DFT results

## Ga3IrTh5P3 in P3m1, #156
r2SCAN meta-GGA results
enthalpy of formation: -1.24 eV per atom

## GaMn in Pmma, #51, (001) facet
r2SCAN meta-GGA results
surface energy per unit area: 1.11 J m⁻²

## FeAl2 in Fddd
r2SCAN meta-GGA results
net magnetic moment μ: 0.51 μ_B/atom

## TaFe3Se5 in P21, #4
r²SCAN+rVV10 results
calculated band gap Eg: 0.11 eV